Computed values

| Formula | Space group | System | Theory | Remark | Result |
|---|---|---|---|---|---|
| elementary step CH₃CH₂OH* → CH₃CHOH* + H* on CH₂CHCH₂-covered Ru(0001) with 2.9 preadsorbed CH₂CHCH₂ per nm² | - | 1.02 nm² of surface per periodic cell | r²SCAN+rVV10//rev-vdW-DF2 | the same calculation in rev-vdW-DF2 missed its lab check on clean surfaces' barriers | ETS − EIS, with the adsorbed reactant as initial state 0.82 eV; reverse reaction barrier with respect to separately adsorbed products 1.17 eV |
| W single adatom on one-layer WS₂, 1.5% biaxial stretch | - | - | r²SCAN+rVV10 | this method missed its lab check on barriers; the adatom is metastable, as it's lower once it enters or rearranges the surface | lowest-barrier direction's hop activation energy 0.399 eV |
| amorphous In-Ga-Zn oxide (In:Ga:Zn = 2:1:1) | - | Zn atom (bonded to 4 O; 2.91 Å from the defect) at interstitial H (charge -1; as a hydroxyl; nearest metals Ga at 2.4 Å, In at 2.5 Å, Ga at 2.7 Å, Zn at 2.7 Å and In at 2.7 Å) | r2SCAN meta-GGA | such values missed their lab check; a learned potential made the glass; metals trap two of the electrons, and in HSE06 such forms are almost never as stable as charge +1; includes a lasting rearrangement of the glass | ⁶⁷Zn quadrupole coupling C_Q (eQV_zz/h) 10.8 MHz; electric field gradient asymmetry parameter 0.59 |
| adsorbate-free Al(111) surface | - | ordered monolayer of the sulfonic acid C10H5F17O3S (R-SO3H → RSO3* + ½ H2, R = 1H,1H,2H,2H-perfluorodecyl) | BEEF-vdW on rev-vdW-DF2 geometries | not checked against measurements; a thicker slab binds a little more weakly; a small difference, which magnifies errors | ΔE per added molecule (2.42 → 2.90 molecules/nm², ΔE < 0 favorable) -3.0 eV; ΔE per added molecule (2.90 → 3.63 molecules/nm², ΔE < 0 favorable) -3.6 eV |
| a-InGaZnO (In:Ga:Zn = 4:1:1) | - | Zn atom (with a share of the trapped electrons; neighbours O at 1.90, 2.03 and 2.15 Å; nearest metal Ga at 2.41 Å; 1.73 Å from the defect) at an O vacancy (charge 0; the missing O was bonded to 2 In, 1 Ga and 1 Zn; nearest metals Zn at 1.7 Å, Ga at 2.0 Å, In at 2.4 Å, In at 2.6 Å and Ga at 3.2 Å) | LAK ΔSCF on r²SCAN geometries | not checked against measurements; a learned potential made the glass | ΔEB(Zn 2p) with respect to the pristine-film Zn average 0.27 eV |
| Si₃H₈(ads) → SiH₃SiH₂SiH₂(ads) + H(ads) on Ni-terminated δ-Ni₂Si(100) (axes b < a < c), Si-precovered at 13.4 nm⁻² | - | 1.05 nm² of surface per periodic cell | RPBE//rev-vdW-DF2 | the surface itself rearranges | reverse reaction barrier with respect to separately adsorbed products 2.03 eV; transition-state energy referenced to the vapour-phase reactant 0.98 eV |
| diamond-cubic Ge | Fd-3m | P on Ge's site next to S on Ge's site, at the measured lattice, charge +1, C3v symmetry, atom: the defect's S, with 3 Ge as neighbours | r2SCAN meta-GGA | - | largest wavenumber from the one-atom partial Hessian (rest of the lattice frozen) 280 1/cm; second-highest vibrational wavenumber from the single-atom partial Hessian (all other atoms frozen) 280 1/cm; ν̃_E (softest axis, all other atoms fixed) 134 1/cm |
| a-InGaZnO (In:Ga:Zn = 1:1:2) | - | Ga atom (bonded to 4 O; 3.17 Å from the defect) at an O vacancy with one H 3.1 Å away (charge -1; as H on metal; the missing O was bonded to 2 Ga and 1 Zn; the metals nearest to the vacant site are In at 1.8 Å, Zn at 2.1 Å, Ga at 2.7 Å, In at 3.0 Å and Ga at 3.1 Å) | LAK on r²SCAN geometries | such values missed their lab check; a learned potential made the glass; it may ionize in a larger cell; metals trap two of the electrons, and in HSE06 such forms are almost never as stable as charge +1 | quadrupole interaction constant C_Q of the ⁷¹Ga nucleus -12.3 MHz |
| 4H-SiC(11-20) with 7.5 F per nm² adsorbed onto the initially bare surface | - | reaction F(g) → F(surface), simulation cell with a 1.07 nm² cross-section parallel to the surface | r²SCAN+rVV10 | this method missed its lab check on metals | average ΔE of reaction over the coverage range from zero to the present coverage -5.60 eV |
| clean Cu(111) surface after addition of 13.7 N/nm² | - | recoil ejection of N from the surface, single trajectory, topmost N bonded to 4 Cu atoms of the slab and given 6.271 eV of kinetic energy along the outward normal, 0.66 nm² supercell, T = 0 K | r²SCAN molecular dynamics | may be off, as the trajectory didn't conserve energy well | rise in potential energy 5.93 fs into the simulation 0.92 eV; rise in potential energy 12.76 fs into the simulation 2.77 eV; rise in potential energy 20.07 fs into the simulation 4.16 eV; rise in potential energy 32.52 fs into the simulation 4.92 eV; rise in potential energy 48.82 fs into the simulation 5.27 eV; rise in potential energy 71.28 fs into the simulation 5.63 eV |
| bixbyite indium oxide | Ia-3 | Ni interstitial defect (Niᵢ), q = +2, 2 unpaired spins | r2SCAN meta-GGA | - | d(Ni–In) for the 2nd–4th nearest In atoms 2.64 Å; radial force constant kr between Ni and each of the 2nd to 4th closest neighbouring In atoms 5.3 eV/Å² |
| In monomer on Nb(110) | - | - | transition-state theory on r²SCAN+rVV10 | this method missed its lab check on barriers; only a scale, as the barrier is under 3 kT | rate constant k_hop(250 °C) per path, easiest direction 6.9e+10 s⁻¹; rate constant k_hop(400 °C) per path, easiest direction 1.3e+11 s⁻¹ |